Computed values

Calculations on cubic AuCd3 [Pm-3m] with DFT-PBEsol yield a density of states within about 0.2 eV of the Fermi energy of 0.290 states/eV per atom, a polycrystalline shear modulus in the Voigt-Reuss-Hill approximation of 11.90 GPa, a polycrystalline Young's modulus (Hill) of 34.14 GPa, an elastic stiffness coefficient c11 of 108.8 GPa, an elastic stiffness coefficient c12 of 77.00 GPa and an elastic stiffness coefficient c44 of 9.77 GPa.

Calculations on Ag2InSn [P3m1] (-1.6% biaxial strain in the (0001) plane) with DFT-r2SCAN (remark: doubtful) yield a density of states within about 0.2 eV of the Fermi energy of 0.350 states/eV per atom.

With DFT-r2SCAN, we obtain for hcp niobium [P6_3/mmc] a density of states within about 0.2 eV of the Fermi energy of 1.318 states/eV per atom and an average Fermi velocity of 5.128 10⁵ m/s.

With DFT-PBE, we obtain for a free-standing 2D crystal of HfTiSe2Te2 (uniaxially strained by +1.5% along a shortest lattice vector) (remark: doubtful) a density of states within about 0.2 eV of the Fermi energy of 0.274 states/eV per atom.

With DFT-PBEsol, we obtain for rhombohedral GaInAsSb [R3m] a density of states within about 0.2 eV of the Fermi energy of 0.088 states/eV per atom.

With DFT-PBE, we obtain for rhombohedral NbV2MoS6 [R3] a density of states within about 0.2 eV of the Fermi energy of 0.620 states/eV per atom, a spin polarisation near the Fermi level of 17.76 % and a maximum local spin moment of 0.715 μB.

With optB88-vdW, we obtain for tetragonal Si2CGe [P-4m2] a density of states within about 0.2 eV of the Fermi energy of 0.044 states/eV per atom.

Calculations on trigonal CuZnO2 [P3m1] with DFT-PBE yield a density of states within about 0.2 eV of the Fermi energy of 0.701 states/eV per atom, an average Fermi velocity of 2.039 10⁵ m/s, a polycrystalline shear modulus in the Voigt-Reuss-Hill approximation of 31.91 GPa, a polycrystalline Young's modulus (Hill) of 88.39 GPa, an elastic stiffness coefficient c11 of 178.7 GPa and an elastic stiffness coefficient c12 of 114.0 GPa.